First-principles data

| formula | method | remark | result |
|---|---|---|---|
| Au(100) on a LuMg(100) substrate, lattice match 2 | r²SCAN+rVV10 | - | work of separation 4.72 J/m²; shortest distance across 2.59 Å; contact potential 2.02 eV |
| Cu3Al(100) on a CoSn2(110) substrate | r²SCAN+rVV10 | - | work of separation 2.25 J/m²; shortest distance across 2.49 Å; contact potential 0.426 eV |
| YScO3(100) on a SiGe(110) substrate | r²SCAN+rVV10 | - | work of separation 1.86 J/m²; shortest distance across 1.73 Å; interface dipole -1.74 eV |
| Pt(100) on a LaCuOSe(102) substrate | r²SCAN+rVV10 | this method failed a lab check: work of separation | work of separation 2.07 J/m² |
| hexagonal NbN(10-10) on a TiSi(110) substrate | r²SCAN+rVV10 | - | work of separation 2.28 J/m²; shortest distance across 1.75 Å; contact potential 1.18 eV |
| SrO(100) on a SrO2(001) substrate | r²SCAN+rVV10 | - | work of separation 1.01 J/m²; shortest distance across 2.41 Å; interface dipole -1.00 eV |
| Fm-3m Al(100) on Pm-3m Cu3Au(100) | r²SCAN+rVV10 | - | work of separation 3.45 J/m²; shortest distance across 2.39 Å; contact potential -0.231 eV |
| P21/m V2O5(001) on C2/c BeP2(11-1) | r²SCAN+rVV10 | - | work of separation 1.38 J/m²; shortest distance across 1.55 Å; interface dipole 2.05 eV |
| Ba2SnO4(001) on a hexagonal CdS(10-10) substrate | r²SCAN+rVV10 | - | work of separation 0.680 J/m²; shortest distance across 2.21 Å; interface dipole -2.71 eV |
| TiAl3(101) on a Ca2SnO4(010) substrate | r²SCAN+rVV10 | this method failed a lab check: work of separation | work of separation 3.28 J/m² |
| ZrTe2(0001) on a CaO(100) substrate | r²SCAN+rVV10 | this method failed a lab check: work of separation | work of separation 0.376 J/m² |
| Pnma GaO2H(100) on R-3m RbNdSe2(0001), fit 2 | r²SCAN+rVV10 | - | work of separation 0.193 J/m²; shortest distance across 2.97 Å; interface dipole 1.61 eV |
| Im-3m Nb(110) on R-3m Sb(0001) | r²SCAN+rVV10 | - | work of separation 2.35 J/m²; shortest distance across 2.73 Å; contact potential 0.330 eV |
| Ni2Ge(100) on an Ir4Si5(001) substrate | r²SCAN+rVV10 | - | work of separation 3.07 J/m²; shortest distance across 2.21 Å; contact potential 0.400 eV |
| PtSb(10-11) on a TaB(001) substrate, lattice match 4 | r²SCAN+rVV10 | - | work of separation 3.55 J/m²; shortest distance across 2.17 Å; contact potential 1.14 eV |
| RbLuSe2(10-14) on an InP(110) substrate | r²SCAN+rVV10 | - | work of separation 0.643 J/m²; shortest distance across 2.72 Å; interface dipole -1.08 eV |